| compound | space group | system | method | remark | result |
|---|---|---|---|---|---|
| Cs2Li3GaO4 | Ibam | element: Li, temperature: 600, vacancies: 2 | PET-MAD corrected by r2SCAN, by classical dynamics | - | log10 of Li's tracer diffusion coefficient (or its upper limit) at 600 K with 2% of its sites empty, in dynamics under a potential corrected by DFT -6.73 cm²/s; log ionic conductivity of Li (or its upper limit) at 600 K with 2% of its sites empty -1.57 log₁₀ of S/cm; activation energy of Li's diffusion with 2% of its sites empty, in dynamics under a potential corrected by DFT 0.13 eV |
| HLi5O3 | P21 | element: Li, temperature: 600, vacancies: 2 | PET-MAD corrected by r2SCAN, by classical dynamics | an upper limit | log10 of Li's tracer diffusion coefficient (or its upper limit) at 600 K with 2% of its sites empty, in dynamics under a potential corrected by DFT -6.44 cm²/s; log ionic conductivity of Li (or its upper limit) at 600 K with 2% of its sites empty -1.14 log₁₀ of S/cm |
| AlLi3O5Si | Pna21 | element: Li, temperature: 600, vacancies: 2 | PET-MAD corrected by r2SCAN, by classical dynamics | an upper limit | log10 of Li's tracer diffusion coefficient (or its upper limit) at 600 K with 2% of its sites empty, in dynamics under a potential corrected by DFT -8.03 cm²/s; log ionic conductivity of Li (or its upper limit) at 600 K with 2% of its sites empty -3.08 log₁₀ of S/cm |
| alpha-pentalithium aluminate | - | element: Li, temperature: 600, vacancies: 2 | PET-MAD corrected by r2SCAN, by classical dynamics | an upper limit | log10 of Li's tracer diffusion coefficient (or its upper limit) at 600 K with 2% of its sites empty, in dynamics under a potential corrected by DFT -7.18 cm²/s; log ionic conductivity of Li (or its upper limit) at 600 K with 2% of its sites empty -1.81 log₁₀ of S/cm |
| anhydrous lithium hydroxide | P42 | element: Li, temperature: 600, vacancies: 2 | PET-MAD corrected by r2SCAN, by classical dynamics | an upper limit | log10 of Li's tracer diffusion coefficient (or its upper limit) at 600 K with 2% of its sites empty, in dynamics under a potential corrected by DFT -5.54 cm²/s; log ionic conductivity of Li (or its upper limit) at 600 K with 2% of its sites empty -0.30 log₁₀ of S/cm |